Calculated properties

Formula  Space group  Theory  Result
SrNiIn4  Cmcm  r2SCAN+rVV10  width of the hyperbolic range of photon energy 0.00 eV; chroma C* 3; lightness L* 84; redness a* 1; yellowness b* 3; least plasma energy over polarisations 3.97 eV
rubidium hexafluoridobromate(V)  R-3m, #166  an independent-particle absorption spectrum (r2SCAN, shifted to HSE06's gap)  birefringence at 589 nm 0.015; refractive index at 589 nm 1.74; calculated height of the onset of absorption above the band gap 0.04 eV